* isolated neutral B–Cr atom pair, classical trajectories on the repulsive branch of the lowest potential curve found, at the stated c.m. energy: scalar-relativistic r²SCAN (remark: not checked against measurements) transport cross section at 100 eV 1.78 Å², transport cross section at 300 eV 1.00 Å², transport cross section at 1000 eV 0.426 Å², transport cross section at 3000 eV 0.169 Å²
* isolated neutral Co–Sn atom pair, classical trajectories on the repulsive branch of the lowest potential curve found, at the stated c.m. energy: scalar-relativistic CCSD(T) (remark: not checked against measurements; less sure, as one determinant describes the pair poorly) transport cross section at 100 eV 4.39 Å², transport cross section at 300 eV 2.76 Å²
* an isolated pair of neutral Mo and Rh atoms, lowest electronic state found, classical scattering by the repulsive part of the potential, by centre-of-mass energy: scalar-relativistic MP2 (remark: not checked against measurements; less sure, as one determinant describes the pair poorly; far from CCSD(T), as second order isn't enough) transport cross section at 100 eV 4.43 Å², transport cross section at 300 eV 3.00 Å², transport cross section at 1000 eV 1.78 Å², transport cross section at 3000 eV 0.957 Å²
* isolated neutral C–P atom pair, classical trajectories on the repulsive branch of the lowest potential curve found, at the stated c.m. energy: scalar-relativistic MP2 (remark: not checked against measurements) transport cross section at 100 eV 1.92 Å², transport cross section at 300 eV 0.952 Å², transport cross section at 1000 eV 0.391 Å², transport cross section at 3000 eV 0.145 Å²
* isolated neutral Cl–La atom pair, classical trajectories on the repulsive branch of the lowest potential curve found, at the stated c.m. energy: scalar-relativistic ωB97M-V (remark: not checked against measurements) transport cross section at 100 eV 4.75 Å², transport cross section at 300 eV 2.84 Å², transport cross section at 1000 eV 1.39 Å², transport cross section at 3000 eV 0.680 Å²
* isolated neutral P–Se atom pair, classical trajectories on the repulsive branch of the lowest potential curve found, at the stated c.m. energy: scalar-relativistic Hartree-Fock (remark: not checked against measurements) transport cross section at 100 eV 3.65 Å², transport cross section at 300 eV 2.07 Å², transport cross section at 1000 eV 1.03 Å², transport cross section at 3000 eV 0.480 Å²
* an isolated pair of neutral Se and Pd atoms, lowest electronic state found, classical scattering by the repulsive part of the potential, by centre-of-mass energy: scalar-relativistic ωB97M-V (remark: not checked against measurements) transport cross section at 100 eV 4.46 Å², transport cross section at 300 eV 2.92 Å², transport cross section at 1000 eV 1.61 Å², transport cross section at 3000 eV 0.846 Å²
* an isolated pair of neutral Ar and Fe atoms, lowest electronic state found, classical scattering by the repulsive part of the potential, by centre-of-mass energy: scalar-relativistic r²SCAN (remark: not checked against measurements) transport cross section at 100 eV 3.11 Å², transport cross section at 300 eV 1.81 Å², transport cross section at 1000 eV 0.949 Å², transport cross section at 3000 eV 0.448 Å²
* isolated neutral Sr–Sb atom pair, classical trajectories on the repulsive branch of the lowest potential curve found, at the stated c.m. energy: scalar-relativistic PBE0 (remark: not checked against measurements) transport cross section at 100 eV 5.55 Å², transport cross section at 300 eV 3.39 Å², transport cross section at 1000 eV 1.85 Å², transport cross section at 3000 eV 0.977 Å²
* isolated neutral Mn–Hf atom pair, classical trajectories on the repulsive branch of the lowest potential curve found, at the stated c.m. energy: scalar-relativistic r²SCAN (remark: not checked against measurements) transport cross section at 100 eV 3.78 Å², transport cross section at 300 eV 2.52 Å², transport cross section at 1000 eV 1.49 Å², transport cross section at 3000 eV 0.822 Å²
* isolated neutral Zn–Ag atom pair, classical trajectories on the repulsive branch of the lowest potential curve found, at the stated c.m. energy: scalar-relativistic PBE0 (remark: not checked against measurements) transport cross section at 100 eV 4.37 Å², transport cross section at 300 eV 2.76 Å², transport cross section at 1000 eV 1.48 Å², transport cross section at 3000 eV 0.800 Å²
* an isolated pair of neutral Co and Pt atoms, lowest electronic state found, classical scattering by the repulsive part of the potential, by centre-of-mass energy: scalar-relativistic ωB97M-V (remark: not checked against measurements) transport cross section at 100 eV 4.19 Å², transport cross section at 300 eV 2.73 Å², transport cross section at 1000 eV 1.59 Å², transport cross section at 3000 eV 0.897 Å²